Calculated properties

- LiMnSbO (No. 51): PBEsol cell volume per atom 15.8 Å³/atom
- Cu₃W₁₃ (No. 38): PBEsol density of states N(E) averaged over approximately EF ± 0.4 eV 0.721 states/eV per atom
- Zr₃SnSe₂Te₆ (No. 10): r2SCAN+rVV10 formation energy per atom -0.93 eV atom⁻¹
- PdSiSe3 (C2/m), -2% uniaxial strain along [100]: rev-vdW-DF2 cell volume per atom 23.7 Å³/atom
- NbRuFeIn (F-43m), +3% biaxial strain in the (001) plane: LDA calculated Eg 0.00 eV
- Mg₄AuCu₂Al (No. 12): PBEsol minimum first-shell distance around Au 2.704 Å, first-shell Au bond distance (max.) 2.780 Å
- Cu₂Te (copper(I) telluride) (No. 63), ε_biax = +2% in the (010) plane: rVV10 density of states N(E) averaged over approximately EF ± 0.2 eV 0.442 states/eV per atom, E(ε) − E(0) 1.724 meV per atom, direction-averaged in-plane stress σip (positive for tension) 0.673 GPa
- Mg₃TeSe₂ (No. 71): HSE06 formation energy per atom -1.23 eV atom⁻¹
- Ti₄NbC₃N₂ (No. 166): PBEsol formation energy per atom -1.30 eV atom⁻¹
- CsRbAgP (No. 11): HSE06 density 4.387 g/cc, average nearest-neighbor distance ⟨dNN⟩ 3.019 Å, unit-cell edge length a 6.585 Å, b-axis length 6.302 Å, lattice parameter c 6.802 Å, conventional unit cell angle β 106.6 deg
- Na2SiSe3 (Cmc21): HSE06 unit-cell edge length a 13.58 Å, b-axis length 8.098 Å, lattice parameter c 6.080 Å, density 3.089 g/cc, average nearest-neighbor distance ⟨dNN⟩ 2.473 Å, minimum first-shell distance around Na 2.924 Å
- La₂Cu₂Au₃ (No. 12): r2SCAN density 11.31 g/cc, average nearest-neighbor distance ⟨dNN⟩ 2.790 Å, unit-cell edge length a 10.20 Å, b-axis length 4.175 Å, lattice parameter c 7.347 Å, conventional unit cell angle β 110.8 deg
- Mn₅Ir₄ (No. 139): r2SCAN (remark: not the ground state) magnetization M 1.50 μB per atom
- C₁₂H₁₆CdN₂S₈ (No. 12), +1.6% equibiaxial strain in (010), other strain components zero: DSH calculated Eg 3.73 eV
- Zr2PdSi2 (P4/mbm): r2SCAN cell volume per atom 16.9 Å³/atom
- Ti₂Al₃Ru₃ (No. 166): PBEsol formation energy per atom -0.40 eV atom⁻¹